Calculated properties

compound	space group	functional	result
TiP2S6	Fdd2	r2SCAN meta-GGA	powder SHG coefficient 30.0 pm/V; d_max for E(2ω) ∥ E(ω) 47.5 pm/V; Miller coefficient 0.256 pm/V
rhombohedral Ta₃Sb(PO₄)₆	R3	r2SCAN meta-GGA	powder SHG coefficient 1.54 pm/V; d_max for E(2ω) ∥ E(ω) 2.21 pm/V; Miller coefficient 0.139 pm/V
orthorhombic KP	P2₁2₁2₁	r2SCAN meta-GGA	powder SHG coefficient 2.69 pm/V; d_max for E(2ω) ∥ E(ω) 3.68 pm/V; Miller coefficient 0.026 pm/V
triclinic ZnInGaSeS₃	P1	r2SCAN meta-GGA	powder SHG coefficient 17.7 pm/V; d_max for E(2ω) ∥ E(ω) 25.9 pm/V; Miller coefficient 0.167 pm/V
aluminogermanate sodalite Li₄Al₃Ge₃O₁₂I	-	r2SCAN meta-GGA	powder SHG coefficient 0.66 pm/V; d_max for E(2ω) ∥ E(ω) 0.90 pm/V; n 1.632; Miller coefficient 0.143 pm/V
Sr2Al2GeO7	P21	r2SCAN meta-GGA	powder SHG coefficient 0.29 pm/V; d_max for E(2ω) ∥ E(ω) 0.39 pm/V; Miller coefficient 0.042 pm/V
monoclinic Tl₂MoO₄	C2	r2SCAN meta-GGA	powder SHG coefficient 2.73 pm/V; d_max for E(2ω) ∥ E(ω) 4.25 pm/V; Miller coefficient 0.079 pm/V
orthorhombic AgGaTeS	I2₁2₁2₁	r2SCAN meta-GGA	powder SHG coefficient 32.8 pm/V; d_max for E(2ω) ∥ E(ω) 44.8 pm/V; Miller coefficient 0.097 pm/V
tetragonal YScV₂O₈	I4̄m2	r2SCAN meta-GGA	powder SHG coefficient 1.62 pm/V; d_max for E(2ω) ∥ E(ω) 2.22 pm/V; Miller coefficient 0.045 pm/V
tetragonal CdZnS₂	P4̄m2	r2SCAN meta-GGA	powder SHG coefficient 10.7 pm/V; d_max for E(2ω) ∥ E(ω) 14.7 pm/V; Miller coefficient 0.118 pm/V
tetragonal AgCu₂NbSe₄	P4̄2m	r2SCAN meta-GGA	powder SHG coefficient 6.73 pm/V; d_max for E(2ω) ∥ E(ω) 9.19 pm/V; Miller coefficient 0.039 pm/V
tetragonal MgZnSnSe₄	I4̄	r2SCAN meta-GGA	powder SHG coefficient 33.9 pm/V; d_max for E(2ω) ∥ E(ω) 46.3 pm/V; Miller coefficient 0.236 pm/V